Calculated properties

Task: estimate the LDA result for Nb2Ru3 (I4/mmm).
Answer: density of states within about 0.4 eV of the Fermi level 0.776 states/eV per atom

Task: estimate the HSE result for the (100) facet of copper molybdate-III (No. 2) (4.6-Å-thick slab) (remark: not the ground state).
Answer: electron affinity 4.19 eV

Q: What does vdW-DF-cx give for cubic NbMo3 (No. 225)?
A: The density of states within about 0.4 eV of the Fermi level is 0.535 states/eV per atom.

Q: What does LDA give for monoclinic ordered CuHg2AlTe1.5Se2.5 (No. 6) (remark: doubtful: it includes the strain energy of another functional's geometry)?
A: The energy of mixing from CuHg2AlTe4 and CuHg2AlSe4 in the Pmn21 structure is 20.94 meV/atom.

Q: What does HSE give for Mg4ZnSe5 (I-4m2)?
A: The volume is 25.6 Å³ per atom.

Q: What does AM05 give for cubic RhAsTe (No. 198)?
A: The volume is 19.7 Å³ per atom.

Task: estimate the LDA result for the (100) facet of tetragonal HfNbPd (No. 129) (6.8-Å-thick slab).
Answer: work function 3.41 eV

Task: estimate the r²SCAN result for the (11-20) facet of hexagonal SrAgCu (No. 187) (11.2-Å-thick slab).
Answer: mean distance to the nearest neighbour 2.790 Å, distance between the film's outermost nuclei 9.015 Å and shortest distance between two atoms 2.552 Å